formula, symmetry, method, result
"gallium-doped zinc-blende SiC (N_Ga = 10^18.05 cm⁻³, T_growth = 1400 °C, anion share = 1)", -, HSE06 defect energies with PBEsol corrections in mass action, supersaturation (μ − μ_sat) 0.0633 eV
TaZrS4, P2/m, r²SCAN+rVV10, E_f -1.46 eV/atom
MgRbF3, P6_3/mmc, "r²SCAN+U ΔSCF, scaled to measurement", predicted lowest 4f → 5d excitation energy of Eu²⁺ 3.66 eV
brannerite-type V2MgO6, C2/m, r²SCAN, net magnetization 0.00 μ_B/atom